Calculated properties

We ran HSE06-D3(BJ)//r2SCAN+rVV10 on the reaction O-Ta(NMe2)4* + H2O + H2O → O-Ta(NMe2)3(OH)* + HNMe2 + H2O (co-reactant's ligand exchange; following O-H* + Ta(NMe2)5 → O-Ta(NMe2)4* + HNMe2; the grafted Ta is bonded to one O of the surface) on (101) surface of α-cristobalite SiO2 with 4.9 Q³ silanols per nm² (1.63 nm² cell) (remark: r2SCAN+rVV10 missed its lab check on barriers; a barrierless path may exist) and found that its activation barrier (from the adsorbed state) is 0.41 eV, its transition-state energy (relative to the separated reactants) is -0.77 eV, its reverse barrier (from the adsorbed products) is 0.79 eV and its overall barrier (largest rise from any state to a later one, desorption included) is 1.18 eV.